Simulation summary

## Ga4Zr4TiHf in P4/m
GGA-PBEsol results
energy of mixing from HfZr2Ga2 and TiZr2Ga2 in the P4/mbm structure: 2.577 meV/atom
Poisson's ratio (Hill average): 0.244
longitudinal speed of sound in a polycrystal: 5.424 km/s
transverse speed of sound in a polycrystal: 3.155 km/s
elastic Debye temperature: 392.1 K